DFT results

## FeCu(110) surface (#123), 8.7 Å thick
LDA (VWN) results
density of electronic states g(E) within roughly 0.2 eV on either side of the Fermi level: 1.015 states/eV per atom
spin polarisation of the electronic states near the Fermi level: -58.78 %
largest local magnetic moment (spin contribution): 2.787 μB

## SbAsO$_4$ (#11), 2D slab, thickness 1 layer
r²SCAN+rVV10 results
CBM depth below vacuum: 2.72 eV

## HfZrSe$_4$(100) surface (#119), 5.3 Å thick
DFT-HSE06 results
calculated smallest valence-to-conduction band gap at the same k-point: 1.703 eV

## TiGeSi (#22)
PET-MAD-S 1.6 (machine-learned potential) results
enthalpy of formation: -0.44 eV atom⁻¹

## AlGaTe2, sheet
PBE0@PBE results
ionization potential (IP): 5.67 eV

## Cd2Hg3ZnTe6 (Cm)
Stillinger-Weber (force field) results
Hill shear modulus: 17.18 GPa
VRH Young's modulus: 45.61 GPa
isotropic Poisson ratio (VRH): 0.328
longitudinal sound velocity v$_l$ (polycrystalline): 3.098 km s⁻¹
transverse elastic wave velocity in the polycrystal: 1.568 km s⁻¹
Debye temperature derived from elastic moduli: 163.4 K

## HfZrGe2Si2N8 (Pm)
PET-OMat-S+D3(BJ) (machine-learned potential) results
average volume per atom: 13.1 Å³/atom

## Al$_4$SbAs$_3$ (#215)
DFT-PBE results
enthalpy of formation: -0.38 eV atom⁻¹

## Co$_2$ZrSi$_2$ (#139)
DFT-PBEsol results
density of electronic states g(E) within roughly 0.2 eV on either side of the Fermi level: 0.516 states/eV per atom

## MoAl$_5$ (#182)
WC results
density of electronic states g(E) within roughly 0.4 eV on either side of the Fermi level: 0.202 states/eV per atom

## Ge(111) surface, 10.0 Å slab, dangling bonds saturated with H
DFT-r2SCAN results
calculated VBM–CBM gap: 0.60 eV

## Al2Ga2PBi2Sb (C2)
DFT-PBEsol results
average volume per atom: 27.7 Å³/atom